DFT results

germanium volume diffusion in crystalline fcc copper by DFT (r2SCAN) (remark: this method missed its lab check) -> activation energy including any defect formation 1.75 eV
InGaZnO4 in the amorphous phase, O atom (neighbours Ga at 1.79 Å (which has 3 O), Zn at 1.93 Å (5 O), Zn at 2.06 Å (6 O); 2.81 Å from the defect) at an O vacancy (charge +1; the missing O was bonded to 1 In, 1 Ga and 2 Zn; nearest metals Ga at 1.9 Å, Zn at 2.2 Å, Zn at 2.3 Å, In at 2.4 Å and Zn at 3.3 Å) by HSE06 on r²SCAN geometries (remark: not checked against measurements; a learned potential made the glass; it may ionize in a larger cell; this form is never the stable one in HSE06) -> isotropic ¹⁷O hyperfine coupling -41.6 MHz, principal ¹⁷O hyperfine value (smallest in size) -31.9 MHz, principal ¹⁷O hyperfine value (middle in size) -32.4 MHz, principal ¹⁷O hyperfine value (largest in size) -60.6 MHz
amorphous SiO2 with 4.1 OH per nm², etch step (*O)SiCl3 + HCl(g) + H2O(g) → *OH + H2O(g) + SiCl4(g) (HCl breaking the last Si-O back bond, with H2O as the proton's relay; once the site has reacted with 2 HCl), at the Si that starts bonded to O at 1.61, Cl at 2.01, Cl at 2.03 and Cl at 2.04 Å, whose 1.61 Å bond breaks, 1.45 nm² cell by transition-state theory on RPBE//r²SCAN+rVV10 (remark: r2SCAN+rVV10 missed its lab check on barriers; a proton is already shared or passed in the adsorbed state; one patch of a glass that a learned potential made; one site of one small amorphous model; the products lie above the transition state; the surface is metastable, as it has a lower form) -> log10 of the rate constant of crossing the barrier in s⁻¹ (from the adsorbed state, 25 °C) -16.9, log10 of the rate constant of crossing the barrier in s⁻¹ (from the adsorbed state, 250 °C) -4.5
5-layer stack of MoS2 in AbA BcB CaC AcA BaB stacking, site letters run upward through the stack, cations lowercase and anions uppercase by optB86b-vdW (remark: not checked against measurements) -> lattice constant (fixed at the lone layer's) 3.161 Å, interlayer binding energy (per interface) 25.26 meV/Å², electrostatic potential step (vacuum above minus below) -59.4 mV, out-of-plane 2D polarization (positive upward) -0.526 pC/m
one V atom on free-standing pristine monolayer 1T-PtS2 by RPBE on r²SCAN+rVV10 geometries (remark: the same calculation in r2SCAN+rVV10 missed its lab check) -> binding energy (at its deepest site, against the free atom, positive if bound) 4.44 eV, energy relative to the free atom (at the transition state for passing through) -2.56 eV
bare RuAl(110) surface, C atom (bonded to 2 H, and to 2 Ru and Al of the surface) of intact adsorbed CH2, surface coverage 1.00 nm⁻² by r²SCAN ΔSCF on r²SCAN+rVV10 geometries (remark: not checked against measurements) -> core-level C 1s binding-energy shift (relative to C bonded to 4 H in gaseous CH4, after adding the adsorbate-free surface's work function) -3.00 eV, initial-state part of the C 1s shift (relative to C bonded to 4 H in gaseous CH4, after adding the adsorbate-free surface's work function) 1.66 eV, final-state (screening) part of the C 1s shift (relative to C bonded to 4 H in gaseous CH4, after adding the adsorbate-free surface's work function) -4.66 eV
interstitial F at the Σ3 (112)[1-10] symmetric tilt grain boundary in fluorite CoSi2, 0.96 solute atoms/nm² by PBEsol + Landauer transport (remark: the same calculation in r2SCAN missed its lab check on pure metals' clean boundaries; may not be converged) -> specific resistance added to the clean boundary's 0.090 fΩ m², specific resistance 1.70 fΩ m², mean electron reflection probability 58.1 %, Landauer conductance per area 0.3422 ×10¹⁵ S/m²
Al0.83Sc0.17N in the NaCl (B1) structure containing 12.5% lutetium on the metal sites, fully relaxed Al34Sc8Lu6N48 supercell, one special quasi-random structure by r²SCAN+rVV10 -> effective coordination number of Al 5.7, mean bond length of Al 2.065 Å, effective coordination number of Sc 5.9, mean bond length of Sc 2.172 Å, effective coordination number of Lu 5.9, mean bond length of Lu 2.225 Å
short-circuited metal-insulator-metal stack (metal: W(110), insulator: wurtzite AlN(0001)), 10-cation-layer monodomain film, abrupt interfaces, body-centered cubic tungsten strained to match by PBEsol on r²SCAN+rVV10 geometries (remark: not checked against measurements) -> out-of-plane electric field in the film (negative if it opposes the polarization) 3.6 MV/cm
Σ11 (110) twist grain boundary in bcc W by DFT (PBEsol) (remark: not checked against measurements) -> work of separation 5.77 J/m²
CoCl(CO)3(g) dissociating to CoCl(CO)2(g) and CO(g) by PBE0-D3(BJ)//ωB97X-D3(BJ) (remark: not checked against measurements; a ground state's spin is unsure) -> bond dissociation energy at 0 K 0.98 eV
cyclo[CH2CH2CH2CH2CH2CH2] surface species on molybdenum (321) by RPBE//rev-vdW-DF2 (remark: the same calculation in rev-vdW-DF2 missed its lab check) -> adsorption energy (negative if bound) 0.27 eV, formation energy (against CH4(g) and H2(g)) 4.99 eV
H12Si108 model of a-Si:H with 10% H, reaction Si-H + HF → Si-F + H2 of one molecule with one Si-H bond, lowest among the bonds of this kind examined by rev-vdW-DF2 on r²SCAN+rVV10 geometries (remark: barely checked against measurements; a learned potential made the glass; some cells of the glass have a lower form; probably about 0.2 eV too low, to judge by coupled cluster on molecules) -> transition-state energy (relative to the free gas and the empty glass) 0.94 eV
polar orthorhombic (Pca21) Hf0.5Zr0.5O2 with La on 6.25% of the cation sites and Ta on 6.25% of the cation sites, stress-free, one quasi-random Hf14Zr14La2Ta2O64 cell, uniform polarization reversal through the tetragonal structure by DFT (r2SCAN) (remark: the same calculation in r2SCAN+rVV10 missed its lab check; real films switch at far lower fields) -> intrinsic coercive field from the path's steepest slope (forward) 9.0 MV/cm, intrinsic coercive field from the path's steepest slope (backward) 11.5 MV/cm
reaction Ru(CH2CHCHCH2)(CO)3(g) + 3 CH3OH(g) → Ru(s) + CH2CHCHCH2(g) + 6 HCHO(g) by rev-vdW-DF2 (remark: this method missed its lab check, putting depositions too far uphill) -> electronic reaction energy 5.02 eV, reaction free energy with each gas at 1 bar (200 °C) 2.40 eV, reaction free energy with each gas at 1 bar (300 °C) 1.96 eV, reaction free energy with each gas at 1 bar (400 °C) 1.52 eV
beta-Si3N4, migration of the P interstitial, path: the lowest for long-range travel along one line, charge +1 by DFT (PBEsol) (remark: a rival form or path lies close; not checked against measurements) -> migration volume (positive if pressure raises the barrier) -1.0 Å³, slope of the migration barrier with tensile biaxial strain in the (001) plane 8 meV/%, slope of the migration barrier with tensile strain under uniaxial stress along [100] (minimum over orientations) -26 meV/%, slope of the migration barrier with tensile strain under uniaxial stress along [100] (maximum over orientations) 17 meV/%
zinc-blende ZnSe in F-43m, Be on Zn's site, neutral by DFT (r2SCAN) (remark: a lower structure may have been missed; this charge state may not be the stable one) -> distance from Be to Se (the 4 nearest Se) 2.28 Å, stretching force constant between Be and Se (the 4 nearest Se) 2.9 eV/Å²
gas-phase dissociative ionization e⁻ + Ge(NMe2) → Ge⁺ + NMe2 + 2 e⁻ by B2GP-PLYP-D3(BJ)//ωB97X-D3(BJ) (remark: not checked against measurements) -> thermochemical threshold energy at 0 K 10.99 eV
SiH2(NMe2)2 adsorbed on bare Ge(100), with buckled dimers (p(2×2)), coverage 0.78 per nm², intact by r²SCAN+rVV10 (remark: this method missed its lab check) -> adsorption energy (negative if bound) -1.62 eV
amorphous InZnO_x (In/Zn = 1/2), Zn atom (bonded to 4 O; 3.85 Å from the defect) at an O vacancy holding one H (charge +1; as H on metal; the missing O was bonded to 1 In and 3 Zn; nearest metals Zn at 1.6 Å, Zn at 2.3 Å, In at 2.3 Å, Zn at 2.9 Å and Zn at 3.6 Å) by LAK on r²SCAN geometries (remark: such values missed their lab check; a learned potential made the glass; includes a lasting rearrangement of the glass; the sign means little, as η is near 1) -> quadrupole coupling C_Q of ⁶⁷Zn 18.1 MHz
adlayer of NH2 on the Si termination of MnP-type RhSi(011) in the b < a < c setting, in-plane cell area 1.58 nm² by optB88-vdW//rev-vdW-DF2 (remark: not checked against measurements) -> mean formation energy per adsorbate (0.6 per nm², against NH3(g) and H2(g)) -0.95 eV, mean formation energy per adsorbate (2.5 per nm², against NH3(g) and H2(g)) -0.88 eV, mean formation energy per adsorbate (5.1 per nm², against NH3(g) and H2(g)) -0.87 eV
Σ3 (11-1)/(-1-15)[1-10] asymmetric tilt interface of CsCl-structured IrAl by DFT (r2SCAN) -> shortest Al-Al distance 2.65 Å, shortest Al-Ir distance 2.47 Å, shortest Ir-Ir distance 2.69 Å
wurtzite GaN with 25% Sc on the cation sublattice, ε = +3% (biaxial), (0001) film, Ga36Sc12N48 SQS supercell, collective wurtzite-to-wurtzite inversion via the layered-hexagonal geometry by r²SCAN+rVV10 -> spontaneous polarization (half the charge switched along c) 106.5 μC/cm², mean travel of the anions relative to the cations 1.048 Å, effective charge of an anion over its travel -3.14 e
Si, interstitial Os atom (Os_i), charge +1, spin 1/2, about D2d symmetry, nucleus: Si with 4 Si at 2.35 Å, 5.95 Å from the atom with the most spin, mean of 4 alike by hybrid DFT (HSE06) (remark: sensitive to the k-mesh; the isotropic part lacks core polarization) -> principal ²⁹Si hyperfine value (smallest in size) -6.11 MHz, principal ²⁹Si hyperfine value (middle in size) -6.32 MHz, principal ²⁹Si hyperfine value (largest in size) -8.71 MHz